Calculated properties

Formula & System & Theory & Remark & Rigid dissociation energy for loss of neutral Cl (no atoms relaxed) [eV] \\
\hline
α-cristobalite SiO2(101) with 4.9 single silanols per nm², then modified (added HCl: 0.6 per nm²) & recoil ejection of Cl from the surface, Cl recoil perpendicular to and away from the surface, site 1.59 Å below the outermost atom, 1 Cl–Si surface bond, cell area 1.63 nm², 0 K & HSE06 on r2SCAN geometries & not checked against measurements & 5.01 \\